Calculated properties

Q: What does HSE06 hybrid DFT give for F interstitial in 4:1:1 (In:Ga:Zn) amorphous In-Ga-Zn oxide (fluoride site at q = -1, bond lengths F–Zn 2.00 Å and F–Ga 2.04 Å, EF at the CBM, referenced to ½F2) (remark: a learned potential made the glass; not checked against measurements; one site in one model)?
A: The formation energy (charge -1) is -2.77 eV.

Task: estimate the r2SCAN meta-GGA result for P42/nmc-phase ZrO2 whose cation sites are 6.25% Ni and whose O sites are 3.12% vacant, the vacancies compensating the dopant (stress-free, Zr30Ni2O62 SQS supercell, one configuration) (remark: not checked against measurements).
Answer: shortest edge of the pseudocubic cell 5.084 Å, middle edge of the pseudocubic cell 5.092 Å and longest edge of the pseudocubic cell 5.186 Å

Task: estimate the r2SCAN+rVV10 result for the reaction C (second layer) + Si (top layer) → C (top layer) + Si (second layer) (direct exchange between the top two layers; the two bonded atoms swap places directly, with no adatom or vacancy to help) on H-covered Si(001)-2×1, strained by −1.5% in its plane (2.29 nm² cell) (remark: not checked against measurements).
Answer: reaction energy -0.32 eV

Q: What does r2SCAN+rVV10 give for a surface Al atom (bonded to 3 O and F, and to C of the adsorbate; 1.4 Å below the adsorbate-free surface's top heavy atom) beside reacted GaMe3 (split into C2H6Ga (on F) and CH3 (on Al)) on amorphous Al2O3 surface at a coverage of 7.2 F atoms per nm² (adsorbate coverage of 0.90 per nm²) (remark: one small patch, and a learned potential made the glass; the surface is metastable, as it has a lower form; other products may be lower)?
A: The shortest bond length Al-O is 1.85 Å, the longest bond length Al-O is 2.06 Å, the bond length Al-F is 1.89 Å and the bond length Al-C (to the adsorbate) is 1.97 Å.

Task: estimate the r2SCAN+rVV10//rev-vdW-DF2 result for a layer of adsorbed cyclopentadienyl (Cp) on the Si-terminated (111) surface of CoSi2 (supercell area of 1.49 nm²) (remark: not checked against measurements).
Answer: mean formation energy per adsorbate (5.4 per nm², against CH4(g) and H2(g)) 6.72 eV

Q: What does HSE06 on r2SCAN+rVV10 geometries give for ML SnSe (structure type: SnS) (biaxial strain: +4%, starting geometry for relaxation: polar) (remark: not checked against measurements)?
A: The valence band maximum relative to the vacuum above (at 0.76 of the way from Γ to X) is -5.207 eV and the conduction band minimum relative to the vacuum above (at 0.80 of the way from Γ to X) is -3.278 eV.

Q: What does r2SCAN with a full core hole give for an O atom (neighbours Ga at 1.82 Å (which has 4 O), Zn at 1.91 Å (4 O), In at 2.27 Å (6 O); 1.47 Å from the defect) at an O vacancy (charge +2; the missing O was bonded to 1 In and 2 Ga; nearest metals Ga at 1.9 Å, Ga at 2.2 Å, In at 2.3 Å, Zn at 2.8 Å and Zn at 2.9 Å) in amorphous form of InGaZnO4 (broadened by 1 eV, energy scale aligned to the experimental peak of ZnO) (remark: not checked against measurements; a learned potential made the glass)?
A: The peak cross-section of the O K-edge absorption (1st of 3 peaks) is 0.99 Mb, the peak cross-section of the O K-edge absorption (2nd of 3 peaks) is 0.82 Mb and the peak cross-section of the O K-edge absorption (3rd of 3 peaks) is 0.50 Mb.

Task: estimate the ωB97M-V//PBE0-D3(BJ) result for the gas-phase reaction SiMe3Cl + HF → SiMe3F + HCl (remark: not checked against measurements; the barrier from the reactants' complex may be much higher).
Answer: activation enthalpy at 298 K (one step, from separated reactants) 105.4 kJ/mol, Gibbs energy of activation at 298 K and 1 bar (one step, from separated reactants) 145 kJ/mol, Gibbs energy of activation at 500 K and 1 bar (one step, from separated reactants) 174 kJ/mol and Gibbs energy of activation at 700 K and 1 bar (one step, from separated reactants) 203 kJ/mol

Q: What does RPBE//rev-vdW-DF2 give for an adlayer of NH on Al-terminated NiAl(100) (1.0 nm² cell) (remark: not checked against measurements)?
A: The mean formation energy per adsorbate (1.0 per nm², against NH3(g) and H2(g)) is -0.52 eV.

Q: What does LAK on r2SCAN geometries give for an O atom (bonded to 4 Zn; 2.80 Å from the defect) at interstitial H (charge +1; as a hydroxyl; nearest metals Zn at 2.5 Å, Zn at 2.5 Å, Zn at 2.5 Å, Zn at 2.9 Å and Ga at 2.9 Å) in non-crystalline Ga-Zn oxide of metal composition Ga:Zn = 1:2 (remark: such values missed their lab check; a learned potential made the glass)?
A: The quadrupole coupling C_Q of ¹⁷O is -2.32 MHz.

Q: What does r2SCAN meta-GGA give for a nickel dopant on a boron site in zinc-blende boron nitride (most favourable atomic arrangement for each defect charge) (remark: not checked against measurements)?
A: The transition level above valence band (+1/0) is 0.09 eV, the pressure coefficient of the transition level's height above the valence band (+1/0) is 3 meV/GPa and the pressure coefficient of the transition level's depth below the conduction band (+1/0) is 1 meV/GPa.

Task: estimate the r2SCAN+rVV10 result for the reaction SiMe3(NMe2) → SiMe3* + NMe2* (dissociative adsorption) on bare TiO2(101) (anatase) (1.16 nm² supercell).
Answer: zero-point correction to the activation barrier (from the adsorbed state) -0.03 eV, zero-point correction to the transition-state energy (relative to the separated reactants) -0.04 eV, zero-point correction to the adsorption energy before reaction -0.01 eV and zero-point correction to the reaction energy (from the separated reactants to the product) -0.01 eV

Task: estimate the BEEF-vdW on rescaled rev-vdW-DF2 geometries result for one arsenic atom replacing a host atom in the outermost atomic plane of the stepped (10-15) face of ruthenium (remark: the same calculation in rev-vdW-DF2 missed its lab check on pure metals).
Answer: substitution energy (As taken from gaseous AsH3 minus 3/2 H2, Ru returned to solid Ru) -2.97 eV and segregation energy (from the like site 3.9 Å deep, negative if this site is favored) -3.02 eV

Q: What does PBEsol on HSE06 geometries give for a native gallium interstitial in zinc-blende gallium phosphide (#216) (charge 0, spin 1/2, about Cs symmetry, nucleus: P with 4 Ga at 2.30 to 2.38 Å, 2.3 Å from the atom with the most spin) (remark: this charge is never the stable one; the state is in doubt; the isotropic part lacks core polarization; in a test radical the isotropic part was over 25% off the all-electron value)?
A: The isotropic ³¹P hyperfine coupling a is 120 MHz and the axial ³¹P hyperfine coupling b (A∥ = a + 2b) is 15.9 MHz.

Q: What does scalar-relativistic r2SCAN give for an isolated neutral He–Br atom pair (lowest-energy spin-unrestricted solution found)?
A: The expectation value of S² (0.07 Å apart) is 0.75, the expectation value of S² (0.1 Å apart) is 0.75, the expectation value of S² (0.125 Å apart) is 0.75, the expectation value of S² (0.15 Å apart) is 0.75, the expectation value of S² (0.2 Å apart) is 0.75 and the expectation value of S² (0.25 Å apart) is 0.75.

Task: estimate the r2SCAN ΔSCF on r2SCAN+rVV10 geometries result for an N atom (in C11H24N3Zr; bonded to H, 2 C and Zr; donating an H bond to O) of reacted ZrCp(NMe2)3 (turned into C11H24N3Zr (with H from the slab, on O)) on amorphous SiO2 with 4.1 OH groups/nm² (adsorbate coverage of 0.69 per nm²) (remark: its lab check passed, but had no case like this; one small patch, and a learned potential made the glass; the surface is metastable, as it has a lower form; other products may be lower).
Answer: core-level N 1s binding energy (from the vacuum level of the adsorbate-free surface, calibrated to one measured line) 404.80 eV